Computed values

When Y3PdAg2 (space group P4/mmm) is calculated with r2SCAN+SOC, the average volume per atom is 23.0 A^3/atom.
When Sc$_{3}$Te (space group Cmcm) is calculated with DFT-PBEsol, the formation energy from the elements is -0.65 eV atom⁻¹.
When CdCN$_{2}$ (space group R$\bar{3}$m) (+1.6% biaxial strain in the (11-20) plane, other dimensions held) is calculated with hybrid DFT (HSE06), the calculated VBM–CBM gap is 3.51 eV.
When HfSTe (space group P63mc) is calculated with DFT (LDA), the formation energy from the elements is -1.25 eV atom⁻¹.
When Ta$_{2}$H (space group I4$_{1}$/amd) is calculated with SG4, the average volume per atom is 12.5 A^3/atom.
We ran hybrid DFT (HSE06) on Eu$_{4}$PtPd (space group C2/m) and found that its average volume per atom is 37.9 A^3/atom.
We ran r2SCAN+D3(BJ) on Cd$_{3}$ZnSTe$_{3}$ (space group R3m) (+3% biaxial strain in the (11-20) plane) and found that its calculated E$_{g}$ (direct) is 0.449 eV.
We ran DFT (r2SCAN) on AlB$_{7}$N$_{8}$ (space group P3m1) (-0.5% biaxial strain in the (0001) plane) and found that its lattice strain Δd/d$_{0}$ of the (0001) planes is 0.078 %.
When AuCuInGaTeSe$_{3}$ (space group P1) is calculated with DFT (r2SCAN), the formation energy from the elements is -0.43 eV atom⁻¹.
We ran hybrid DFT (HSE06) on TiNbMoAl (space group P4mm) and found that its lowest zone-center optical phonon frequency (negative if imaginary) is 154.1 cm^-1.
When V$_{2}$PtGa (space group P4/mmm) is calculated with hybrid DFT (HSE06), the density of states N(E) averaged over approximately E$_{F}$ ± 0.2 eV is 0.631 states/eV per atom and the mean carrier speed at the Fermi energy is 4.652 10⁵ m/s.
When Zn$_{8}$Se$_{5}$Te$_{3}$ (space group P3m1) is calculated with DFT (r2SCAN), the calculated E$_{g}$ (direct) is 0.977 eV.
When MgTi$_{2}$O$_{4}$ spinel (space group Fd$\bar{3}$m) is calculated with hybrid DFT (HSE06), the density of states N(E) averaged over approximately E$_{F}$ ± 0.4 eV is 0.339 states/eV per atom.
When Sc2InAlN4 (space group P2/m) (+3.6% uniaxial strain along [100], other dimensions held) is calculated with GW (G₀W₀@r2SCAN), the calculated VBM–CBM gap is 2.50 eV.
When AlV$_{3}$O$_{6}$ (space group R3) is calculated with MACE-MPA-0 (machine-learned potential) (remark: not the ground state), the G$_{Hill}$ is 66.33 GPa, the Young's modulus (Voigt–Reuss–Hill average) is 178.6 GPa, the C$_{11}$ is 312.4 GPa, the C$_{12}$ is 176.2 GPa, the C$_{13}$ is 136.2 GPa and the C$_{33}$ is 242.9 GPa.
We ran DFT (r2SCAN) on Cu$_{2}$CdSnSe$_{2}$Te$_{2}$ (space group Fmm2) and found that its average volume per atom is 27.3 A^3/atom.
When RbCdBiBr3Cl3 (space group P1) is calculated with SOGGA, the average volume per atom is 35.0 A^3/atom.
When SrK2S2 (space group P-3m1) is calculated with rev-vdW-DF2, the average volume per atom is 29.8 A^3/atom.
We ran r2SCAN+D3(BJ)-ATM on K$_{2}$MgGeS$_{4}$ (space group I$\bar{4}$2m) and found that its static dielectric constant is 7.2.
When Li2SrSnTe4 (space group I-42m) is calculated with DFT (r2SCAN) (remark: doubtful), the static dielectric constant is 12.4.
When AlBr$_{2}$I (space group P$\bar{1}$) (at 2 GPa) is calculated with r2SCAN+D3(BJ), the lowest zone-center optical phonon frequency (negative if imaginary) is 41.51 cm^-1.
When Bi$_{2}$O$_{2}$BrI (space group P4mm) is calculated with MS1 (remark: doubtful), the hole conductivity effective mass (directional harmonic mean) is 0.712 m₀.
We ran EAM (force field) on Ti$_{3}$Mg$_{2}$ (space group R$\bar{3}$m) (-1.6% biaxial strain in the (0001) plane) (remark: without LO-TO splitting) and found that its ω$_{max}$(Γ) is 341 cm^-1.
We ran B3LYP on GaAl$_{2}$B$_{2}$N$_{5}$ (space group Cm) (+3.6% shear strain between [001] and [010]) and found that its calculated E$_{g}$ (direct) is 4.968 eV.
When MnFe$_{2}$Si (space group Fm$\bar{3}$m) is calculated with AM05, the density of states N(E) averaged over approximately E$_{F}$ ± 0.2 eV is 1.003 states/eV per atom, the mean carrier speed at the Fermi energy is 1.346 10⁵ m/s, the electron spin polarization in an energy window around E$_{F}$ is 97.54 % and the maximum atom-resolved spin moment is 2.452 Bohr magnetons.
When BaSrPb$_{4}$Te$_{6}$ (space group C2/m) (-2.4% uniaxial strain along [010]) is calculated with DFT (r2SCAN), the average volume per atom is 36.7 A^3/atom.
When CoPdAg$_{2}$In (space group P3m1) is calculated with DFT (r2SCAN), the density of states N(E) averaged over approximately E$_{F}$ ± 0.2 eV is 0.495 states/eV per atom, the electron spin polarization in an energy window around E$_{F}$ is -25.52 % and the maximum atom-resolved spin moment is 2.089 Bohr magnetons.
When TiAu$_{4}$Al (space group Cmmm) is calculated with DFT-PBEsol, the lowest zone-center optical phonon frequency (negative if imaginary) is 28.50 cm^-1.
When Sn2HfSiO6 (space group R3) is calculated with r2SCAN+rVV10 (remark: without LO-TO splitting), the ω$_{max}$(Γ) is 717 cm^-1.
We ran HISS+SOC on Ba$_{2}$BO$_{3}$Br (space group P$\bar{3}$m1) and found that its bulk modulus K is 49 GPa.
When ZrTiTe$_{4}$ (space group P2/m) is calculated with vdW-DF3-opt1, the average volume per atom is 27.7 A^3/atom.
We ran HSEsol on NbMoRuC (space group P$\bar{6}$m2) and found that its density of states N(E) averaged over approximately E$_{F}$ ± 0.2 eV is 0.457 states/eV per atom.